SCAN predicts that Ba₂O₆TiZr [P4/mmm] has a volume of 13.8 Å³ per atom.

WC gives GeSi [Pmma] a volume of 21.7 Å³ per atom.